* YNbPd2Sn2 [Pmn2_1]: DFT-r2SCAN ∂E_g/∂p 6.0 meV/GPa, theoretical derivative of the band gap with respect to ln V -0.70 eV, theoretical derivative of the smallest direct gap with respect to ln V -0.56 eV, bulk modulus (K) 115 GPa
* Li2AlCrO4 [P2/m]: r²SCAN+U volume 8.4 Å3/atom
* Ca2Au2AsP [P-6m2]: DFT-r2SCAN lightness (L*) 75, colour parameter a* -2, CIELAB b* 4, C*_ab 5
* Fe2(TeO3)3 [Pnma]: r²SCAN+U electron effective mass along [010] 1.9 m₀, a-axis electron effective mass 16 m₀, c-axis electron effective mass 44 m₀
* C12H16CuN4O4 [P2_1/c]: r²SCAN+rVV10 hole effective mass along the a axis 1.4 m₀
* Cs2YbFe(CN)6 [Fm-3m]: DFT-r2SCAN formation energy per atom -0.45 eV per atom
* ZrAg3In [Cmcm]: DFT-r2SCAN Zr-4d N(E_F) per eV per Zr atom 0.94, Ag-4d N(E_F) per eV per Ag atom 0.047, In-5s N(E_F) per eV per In atom 0.015, In-5p N(E_F) per eV per In atom 0.18
* CsH3P2O7·H2O [P-1]: DFT-r2SCAN cesium 5p occupation number per atom 6.0, centroid of the occupied Cs 5p PDOS (E_VBM = 0) -5.03 eV, hydrogen 1s occupation number per atom 0.4, centroid of the occupied H 1s PDOS (E_VBM = 0) -6.55 eV, phosphorus 3p occupation number per atom 1.1, centroid of the occupied P 3p PDOS (E_VBM = 0) -5.26 eV